Computed values

* orthorhombic GeAl2O4 [Ama2], neutral O self-interstitial (O_i), supercell size: 42 atoms, reference: pure elements: r²SCAN defect formation energy -1.28 eV
* TaPd2Cu [I4/mmm], neutral Cu-on-Pd antisite, 32-atom cell, from the pure elements: r2SCAN+D3(BJ)-ATM defect formation energy 1.29 eV
* monoclinic PtLa2Si2 [C2/m], neutral missing Si atom (v_Si) (9-fold site), supercell size: 30 atoms, reference: pure elements: r²SCAN defect formation energy 2.28 eV
* rhombohedral HgK2Cs2As2 [R-3m], neutral antisite Hg on the As sublattice (Hg_As), supercell size: 28 atoms, reference: pure elements: vdW-DF-cx (remark: doubtful: it includes the strain energy of another functional's geometry) defect formation energy 2.55 eV
* monoclinic MnLi2I5 [Cm], neutral missing Li atom (v_Li), supercell size: 32 atoms, reference: pure elements: r²SCAN defect formation energy 3.36 eV
* rhombohedral Au6BaSi8 [R-3], neutral Ne at an interstitial site (Ne_i), supercell size: 30 atoms, reference: pure elements: r²SCAN defect formation energy 2.86 eV
* triclinic Zn3Ag9La [P-1], neutral antisite Zn on the Ag sublattice (Zn_Ag) (14-fold site), supercell size: 26 atoms, reference: pure elements: HSE (remark: doubtful: it includes the strain energy of another functional's geometry) defect formation energy -0.03 eV
* Zr3Ta2Ge3 [P63/mcm], neutral Zr vacancy, 32-atom cell, from the pure elements: r²SCAN defect formation energy 3.07 eV
* hexagonal Al3ZnCa3Ge2 [P-62m], neutral antisite Zn on the Ge sublattice (Zn_Ge), supercell size: 27 atoms, reference: pure elements: LAK (remark: doubtful: it includes the strain energy of another functional's geometry) defect formation energy 0.83 eV
* Ba2SrV2O8 [R-3m], neutral Sr-on-Ba antisite, 26-atom cell, from the pure elements: r²SCAN defect formation energy 0.16 eV
* hexagonal TiMoTe4 [P-6m2], neutral antisite Te on the Ti sublattice (Te_Ti), supercell size: 24 atoms, reference: pure elements: LDA (remark: doubtful: it includes the strain energy of another functional's geometry) defect formation energy 2.66 eV
* HfRh2Zn [Fm-3m], neutral Zn vacancy, 32-atom cell, from the pure elements: r²SCAN defect formation energy 2.48 eV
* tetragonal MoW8 [I4/mmm], neutral missing W atom (v_W) (next to 2 Mo and 6 W), 27-atom host supercell, W-rich regime: r2SCAN+SOC (remark: doubtful) defect formation energy 3.82 eV
* triclinic RhAsP [P1], neutral missing P atom (v_P) (site 2 of 2), supercell size: 36 atoms, reference: pure elements: PET-MAD-S 1.6 (machine-learned potential) defect formation energy 2.79 eV
* rhombohedral RhTa2C [R-3m], neutral missing Ta atom (v_Ta), supercell size: 28 atoms, reference: pure elements: r2SCAN+SOC (remark: doubtful: it includes the strain energy of another functional's geometry) defect formation energy 3.52 eV
* tetragonal AuIr3Ca2Ge4 [P-4m2], neutral antisite Au on the Ge sublattice (Au_Ge) (site 2 of 3), supercell size: 30 atoms, reference: pure elements: r²SCAN defect formation energy 1.35 eV